Ga3Al4P2As5 (R3m, #160), Sn at the As position (site 1 of 5), 1 of 15 replaced by DFT-HSE06 (remark: doubtful: it includes the strain energy of another functional's geometry) => ΔE_sub 2.10 eV
In2Ga3Sb5 (I-4m2), (100) surface, 8.9 Å film by PBEsol+D3 (remark: doubtful: it includes the strain energy of another functional's geometry) => specific surface energy 0.65 J m-2
C11b Cr2Al (I4/mmm, #139) by MS0 => near-Fermi-level density of states (DOS, window half-width ≈ 0.4 eV) 0.629 states/eV per atom
Cr8Co (I4/mmm, #139) by MEAM (force field) => elastic constant C44 106.9 GPa, Poisson's ratio νH in the Hill approximation 0.266, polycrystalline longitudinal sound velocity 6.610 km/s, isotropic aggregate VS 3.730 km/s, θD from the mean sound velocity 543.5 K
BiIn2Sb3Te9 (P1, #1), neutral F in an interstitial position, supercell size: 30 atoms, reference: pure elements by PET-MAD-S 1.6 (machine-learned potential) (remark: doubtful: it includes the strain energy of another functional's geometry) => ΔEf -2.44 eV
Nb2CSb (R-3m), (11-20) surface, 9.8 Å film by DFT-r2SCAN => near-Fermi-level density of states (DOS, window half-width ≈ 0.2 eV) 0.619 states/eV per atom
Ca2PtPd3Ga4 (C222, #21), Zn at the Ga position (site 2 of 3), 1 of 12 replaced by DFT-PBEsol => near-Fermi-level density of states (DOS, window half-width ≈ 0.4 eV) 0.446 states/eV per atom
Ga2Al3As5 (Cm), (010) surface, 4.0 Å film by DFT-PBEsol => E_vac − E_VBM 5.49 eV
Sc3VO6 (R-3, #148) by CHGNet 0.3.0 (machine-learned potential) => elastic constant C11 190.2 GPa, elastic constant C12 133.0 GPa, elastic constant C13 111.4 GPa, elastic constant C33 178.0 GPa, elastic constant C44 22.72 GPa
RhPt (I4_1/amd, #141), neutral vacancy on the Pt sublattice, periodic cell with 32 atoms by DFT-PBEsol => near-Fermi-level density of states (DOS, window half-width ≈ 0.4 eV) 1.545 states/eV per atom
Zr3MoSi2 (Pmc2_1, #26), neutral vacancy on the Zr sublattice (site 3 of 3), periodic cell with 24 atoms by DFT-PBEsol => near-Fermi-level density of states (DOS, window half-width ≈ 0.4 eV) 0.775 states/eV per atom
(1 0 0) SrPtGa3 surface (Cmcm, #63), 9.4-Å-thick slab by DFT-PBEsol => specific surface energy 1.23 J m-2
TiFeTe (F-43m) by DFT-r2SCAN => unit-cell parameter a 5.844 Å
Cs2CuAgCrTe4 (Cm, #8) by HSE12s => calculated VBM–CBM gap 0.00 eV
SrHF (P4/nmm, #129), Br at the F position, 1 of 8 replaced by DFT-HSE06 => calculated widest gap in the density of states around EF 3.872 eV, calculated energy of the lowest unoccupied state relative to the highest occupied state 3.872 eV
(1 0 0) MgCu5 surface (C2/m, #12), 3.9-Å-thick slab by DFT-HSE06 => E_vac − EF 4.28 eV
SrAu2AgAl2, (11-20) film, about 9 Å thick, with Cd for the outermost Ag by DFT-HSE06 => calculated VBM–CBM gap 0.00 eV
(1 0 0) Cd2Zn3S3Se2 surface (Imm2, #44), 6.0-Å-thick slab by DFT-HSE06 => specific surface energy 0.42 J m-2
Ta5Mo3 (C2/m, #12) by DFT-HSE06 => calculated VBM–CBM gap 0.00 eV
(1 1 0) CaV3O8 surface (C2/m, #12), 9.3-Å-thick slab by LDA+U (remark: doubtful: it includes the strain energy of another functional's geometry) => specific surface energy 1.25 J m-2
L12 FePd3, Ta at the Pd position, 1 of 24 replaced by DFT-r2SCAN (remark: doubtful: it includes the strain energy of another functional's geometry) => ΔE_sub -0.43 eV
(1 1 0) Mg4Ga2N surface (I4_1/amd, #141), 7.5-Å-thick slab by r²SCAN+D4 (remark: doubtful) => near-Fermi-level density of states (DOS, window half-width ≈ 0.2 eV) 0.408 states/eV per atom
K3BAs2 (C2/c), S substituting for As, 1 in 8 by r²SCAN+D3(BJ)-ATM => total spin magnetic moment of the cell 1 μ_B, largest on-site spin moment 0.216 μ_B
Pt5Ni4, (001) film, about 8 Å thick ({210} on the underlying cubic axes) by DFT (LDA) => E_vac − EF 4.93 eV